A carbon-on-molybdenum substitution in 3R-MoS2 (R3m) was studied in G0W0 from r2SCAN + r2SCAN+rVV10 relaxation energies (remark: not converged with the cell's size; not checked against measurements), where its transition level above valence band (0/-1) equals 0.51 eV and its transition level above valence band (-1/-2) equals 1.09 eV. A manganese-on-tungsten substitution in 2H-WSe2 was studied in DFT-HSE06 (remark: less sure for a partly filled d or f shell; this method missed its lab check), where its transition level above valence band (+1/0) equals 0.35 eV, its transition level below conduction band (+1/0) equals 1.17 eV, its transition level above valence band (0/-1) equals 0.87 eV and its transition level below conduction band (0/-1) equals 0.65 eV. Interstitial boron in alpha-Si3N4 (P31c) was studied in r2SCAN with HSE06 band edges (remark: a lower state may be missing; the guest may have taken a host atom's site; the host's gap may be too narrow), where its transition level above valence band (+2/+1) equals 2.26 eV, its transition level below conduction band (+2/+1) equals 3.87 eV, its transition level above valence band (+1/-1) equals 3.74 eV and its transition level below conduction band (+1/-1) equals 2.39 eV. Interstitial potassium in β-Ga2O3 was studied in DD-RSH-CAM + a hydrogenic model with r2SCAN's band mass (remark: a lower state may be missing; the host's gap may be too wide; this method missed its lab check), where its transition level above valence band (+1/0) equals 5.71 eV and its transition level below conduction band (+1/0) equals 0.03 eV. Within r2SCAN+rVV10 with HSE06 band edges, a tin-on-sulfur substitution in tungstenite (WS2) (P6_3/mmc) is found to have a transition level above valence band (0/-1) of 0.67 eV, a transition level below conduction band (0/-1) of 0.91 eV, a transition level above valence band (-1/-2) of 1.13 eV and a transition level below conduction band (-1/-2) of 0.45 eV. An indium-on-zirconium substitution in triclinic ordered Hf0.5Zr0.5O2 (P-1) (atomically ordered alloy) was studied in r2SCAN with HSE06 band edges + a polaron self-interaction correction (remark: a charge may not be stable; the host's gap may be too narrow; the carriers probably lie mostly on the host's atoms; this method missed its lab check), where its transition level above valence band (0/-1) equals 0.89 eV and its transition level below conduction band (0/-1) equals 4.49 eV. Within DD-r2SCAN, interstitial tungsten in alpha-GaN (net spin moment: 0 μB for charge +4, 1 μB for charge +3, metastable defect configuration for charge +3) is found to have a transition level above valence band (+4/+3) of 1.55 eV and a transition level below conduction band (+4/+3) of 2.14 eV. Within DFT-HSE06, interstitial cobalt in cubic GaP (remark: a lower state may be missing; less sure for a partly filled d or f shell; this method missed its lab check) is found to have a transition level above valence band (+1/0) of 1.85 eV and a transition level below conduction band (+1/0) of 0.41 eV. Within DD-RSH-CAM, Gd on Zr's site in ZrSiO4 (I41/amd) (remark: a lower state may be missing; a charge may not be stable; the carriers may be the host's own; this method missed its lab check; 4f levels left out) is found to have a transition level above valence band (+1/0) of 1.33 eV and a transition level below conduction band (+1/0) of 6.65 eV. Within r2SCAN+rVV10 with HSE06 band edges, a cobalt-on-indium substitution in zinc-blende InAs (remark: spin-orbit coupling matters here, and is left out; less sure for a partly filled d or f shell; this method missed its lab check) is found to have a transition level above valence band (0/-1) of 0.12 eV and a transition level below conduction band (0/-1) of 0.30 eV. B_Te defect in a free-standing 2H-MoTe2 monolayer was studied in r2SCAN+rVV10 with spin–orbit coupling (remark: such values missed their lab check), where its transition level above valence band (+1/0) equals -0.24 eV, its transition level below conduction band (+1/0) equals 1.28 eV, its transition level relative to the vacuum level (+1/0) equals -5.19 eV, its transition level above valence band (0/-1) equals 0.40 eV, its transition level below conduction band (0/-1) equals 0.63 eV and its transition level relative to the vacuum level (0/-1) equals -4.54 eV. Within r2SCAN+rVV10 with HSE06 band edges, interstitial O in wurtzite CdS (P63mc) (remark: a lower state may be missing; a charge may not be stable) is found to have a transition level above valence band (0/-2) of 2.11 eV and a transition level below conduction band (0/-2) of 0.12 eV. Within DFT-HSE06, a cobalt-on-zirconium substitution in monoclinic ZrO2 (P2_1/c) (μ_tot(q = -1) = 4 μB, μ_tot(q = -2) = 3 μB) is found to have a transition level above valence band (-1/-2) of 2.08 eV and a transition level below conduction band (-1/-2) of 3.21 eV. Within DD-r2SCAN, a titanium-on-hafnium substitution in o-HfO2 (Pca2_1) (μ_tot(q = -1) = 1 μB, μ_tot(q = -2) = 2 μB) is found to have a transition level above valence band (-1/-2) of 5.51 eV and a transition level below conduction band (-1/-2) of 1.36 eV. Within HISS, a vacancy of In in InGaZnO4 (P2/m) (with its cations ordered, on the In site with 6 O neighbours at a mean 2.19 Å, net spin 2 μB at charge -1 and 1 μB at charge -2) (remark: one charge is never the lowest (negative U); this method missed its lab check) is found to have a transition level above valence band (-1/-2) of 1.88 eV and a transition level below conduction band (-1/-2) of 2.17 eV. Within DD-r2SCAN, the arsenic-hydrogen pair (As_B–H_i) in cubic BAs (F-43m) (global-minimum configuration found for each charge state) (remark: not checked against measurements) is found to have a transition level above valence band (0/-1) of 1.66 eV, a pressure coefficient of the transition level's height above the valence band (0/-1) of 1 meV/GPa and a pressure coefficient of the transition level's depth below the conduction band (0/-1) of -8 meV/GPa.